We ran DFT (PBE) on orthorhombic LiNbB4 [Immm, no. 71] and found that its formation energy is -0.44 eV per atom.
We ran DFT (r2SCAN) on trigonal KBaCu2Sb2 [P-3m1, no. 164] and found that its resistivity at 300 K of a square wire 8 nm wide in r2SCAN is 27.9 μΩ cm.
We ran r2SCAN+rVV10 on orthorhombic Li2Pb2Te3 [Pnma, no. 62] and found that its computed least direct gap is 1.46 eV.
We ran r2SCAN+rVV10 on tetragonal cesium tetrafluoroargentate(III) [I4/mcm, no. 140] and found that its volume is 19.5 Å³ per atom.